Compound	Case	Functional	Remark	Result
amorphous Al2O3 on the (-201) surface of β-Ga2O3	O atom (bonded to 2 Al at 1.83 to 1.85 Å and 1 Ga at 2.02 Å; 4.4 Å from the defect's centre; 1.0 Å into the amorphous Al2O3 from the interface) at an O vacancy (charge +2; 0.8 Å into the β-Ga2O3 from the interface) in a stack	PBEsol ΔSCF on HSE06 geometries	atoms' shifts narrowly missed their lab check; one small model of the interface; the glass has partly ordered; includes a wider rearrangement of the stack	O 1s core-level shift relative to the same atom in the defect-free structure 1.06 eV; O 1s chemical shift due to initial-state effects, relative to the same atom in the defect-free system 1.15 eV; final-state relaxation contribution to the O 1s BE shift vs. the same atom with no defect -0.09 eV
amorphous In-Ga oxide (In:Ga = 1:1)	O atom (bonded to 2 In and 1 Ga; 2.72 Å from the defect) at an O vacancy holding two H (charge +2; as one H on metal and a hydroxyl; the missing O was bonded to 2 In and 1 Ga; nearest metals Ga at 1.8 Å, In at 2.3 Å, In at 2.9 Å, In at 3.7 Å and Ga at 3.7 Å)	r2SCAN	not checked against measurements; a learned potential made the glass; without the cell's charged background, about 0.2 eV higher per unit of positive charge; with the core hole its sign may differ	initial-state O 1s core-level binding energy shift relative to the O average in the defect-free film -0.19 eV; initial-state ΔBE(O 1s) vs. the same atom without the defect 0.13 eV